Computed values

## V3O3(PO4)2 (space group No. 14)
r2SCAN+U results
formation energy relative to the convex hull: 39 meV atom⁻¹
volumetric mass density: 3.24 g/cm3

## Hf4TiRh5 (space group No. 123)
r2SCAN results
R at λ = 450 nm: 35 %
R at λ = 550 nm: 34 %
R at λ = 633 nm: 48 %
R at λ = 650 nm: 51 %

## Sr3PtSb2 (space group Pnma)
r2SCAN shifted to the HSE06 gap + spin-orbit coupling results
refractive index along the a axis at 589 nm: 3.89
refractive index n along [010] at λ = 589 nm: 3.83
refractive index for 589 nm light polarised parallel to the c-axis: 4.01

## YSc2GaC (space group No. 123)
r2SCAN results
Fermi-level density of states: 0.099 per eV per atom

## RbKPaCl6 (space group No. 163)
r2SCAN+rVV10 results
energy separation between the spin-up and spin-down valence band maxima: 3.17 eV
onset of opposite-spin states above the bottom of the conduction band: 0.34 eV

## KSrCeCl6 (space group No. 163)
r2SCAN+U results
cerium site moment: 0.99 μ_B

## Ba8P5I (space group No. 82)
r2SCAN+rVV10 results
EFG tensor eigenvalue V_zz for I: 3.33 ×10²¹ V/m²
(V_xx − V_yy)/V_zz at the I site: 0.00
I quadrupolar coupling magnitude: 55.5 MHz
highest-frequency I NQR line: 16.6 MHz

## SrMg6In4 (space group P-6m2)
r2SCAN results
absorptive part of the interband relative permittivity at 3 eV: 9.9
absorptive part of the interband relative permittivity at 5 eV: 2.0

## pyrite-type rhodium ditelluride
r2SCAN results
absorptive part of the interband relative permittivity at 3 eV: 19
absorptive part of the interband relative permittivity at 5 eV: 5.0

## KNaAgCl3 (space group No. 11)
r2SCAN+rVV10 results
formation energy relative to the convex hull: 47 meV atom⁻¹
atomization energy per atom: 3.18 eV per atom
volumetric mass density: 3.05 g/cm3

## Ta4VRu3 (space group No. 47)
r2SCAN results
mean atoms-in-molecules (AIM) basin volume for Ta: 14.5 Å^3
mean atoms-in-molecules (AIM) basin volume for V: 11.4 Å^3
mean atoms-in-molecules (AIM) basin volume for Ru: 18.4 Å^3

## La6As3TeSe2 (space group No. 12)
r2SCAN+rVV10 results
resistivity–mean free path product along the worst axis: 24.3 ×10⁻¹⁶ Ω m²

## SrIrSi3 (space group No. 107)
r2SCAN results
EFG tensor eigenvalue V_zz for Sr: 2.11 ×10²¹ V/m²
(V_xx − V_yy)/V_zz at the Sr site: 0.00
Sr quadrupolar coupling magnitude: 15.6 MHz
highest-frequency Sr NQR line: 2.59 MHz

## ZrNb3 (space group Immm)
r2SCAN results
C44: 43.1 GPa
C55: 13.7 GPa
C66: 30.3 GPa

## La2RhPdP2 (space group No. 187)
r2SCAN results
Fermi-level density of states: 0.26 per eV per atom

## SrGa2O(BO3)2 (space group No. 155)
r2SCAN shifted to the HSE06 gap results
refractive index extrapolated to infinite wavelength: 1.57
high-frequency dielectric constant: 2.46
refractive index n (λ = 589 nm): 1.58
double refraction at long wavelengths: 0.021
Δn at 589 nm: 0.022
Abbe number (ν_d): 61

## K2NpO2Br4 (space group No. 12)
r2SCAN+rVV10 results
Np–O nearest-neighbor distance: 1.75 Å
Np–Br nearest-neighbor distance: 2.81 Å
K–Br nearest-neighbor distance: 3.36 Å

## Ti2Ir3In2 (space group R-3m)
r2SCAN results
N(E_F) including spin-orbit coupling: 0.38 per eV per atom

## Y2NiIrGa4 (space group No. 38)
r2SCAN results
N(E_F) including spin-orbit coupling: 0.47 per eV per atom

## RuMo2Se4 (space group P-1)
r2SCAN shifted to the HSE06 gap results
theoretical absorption edge offset above E_g: 0.01 eV
direct absorption edge (α = 10 μm⁻¹): 1.43 eV
absorption coefficient at 589 nm from direct transitions: 28 per μm
theoretical maximum power conversion efficiency of a 0.5 μm thick solar cell from direct absorption: 29.7 %

## aluminium orthophosphate (space group No. 15)
r2SCAN results
theoretical band gap: 6.53 eV
observed: AlPO4 (phase not stated): optical gap 8.1 eV

## CePrN2 (space group No. 166)
r2SCAN results
average interband ε₂ between 800 and 2500 nm: 9.7

## Y2Zn2Ge3 (space group No. 63)
r2SCAN results
germanium 4p occupation number per atom: 3.3
E_F-referenced center of mass of the occupied Ge 4p partial DOS: -3.34 eV

## Li4CoRuO6 (space group No. 5)
r2SCAN+U results
Co–O nearest-neighbor distance: 1.92 Å
Ru–O nearest-neighbor distance: 1.95 Å
Li–O nearest-neighbor distance: 2.02 Å

## Pd9Sn2Te (space group No. 123)
r2SCAN results
ħω_p (intraband, unscreened): 3.25 eV
smallest principal Drude plasma energy ħω_p: 2.30 eV
lowest bulk plasmon energy: 20.98 eV
−Re(ε)/Im(ε) at a wavelength of 633 nm: 0.21
solar absorptance at zero transmittance: 37 %
VLT (10 nm film): 17 %

## NiV2S4 (space group No. 227)
r2SCAN results
logarithmic volume derivative of the magnetic moment: 2.16
hydrostatic bulk modulus: 84.9 GPa

## La5Al2Sn2 (space group No. 64)
r2SCAN results
mean Bader charge on lanthanum atoms: 1.29 e
mean Bader charge on aluminum atoms: -1.45 e
mean Bader charge on tin atoms: -1.77 e

## CaZrO3 (space group Pbam)
r2SCAN results
bulk modulus B_0: 163 GPa
observed: CaZrO3 (GdFeO3-type perovskite, Pnma): bulk modulus 154 GPa (isothermal, from high-pressure compression)

## MgZrP (space group No. 129)
r2SCAN results
absorptive part of the interband relative permittivity at 3 eV: 14
absorptive part of the interband relative permittivity at 5 eV: 13

## RaAg6Cl8 (space group No. 148)
r2SCAN+rVV10 results
mean Bader charge on silver atoms: 0.58 e
mean Bader charge on radium atoms: 1.66 e
mean Bader charge on chlorine atoms: -0.64 e

## C16H20N2OS (space group No. 2)
r2SCAN+rVV10 results
H–N nearest-neighbor distance: 1.05 Å
C–H nearest-neighbor distance: 1.08 Å
C–O nearest-neighbor distance: 1.25 Å
C–N nearest-neighbor distance: 1.31 Å
nearest-neighbour C–C distance: 1.37 Å
C–S nearest-neighbor distance: 1.74 Å

## GaAsO3 (space group Cm)
r2SCAN results
energy separation ΔE to the next valence band: 0.84 eV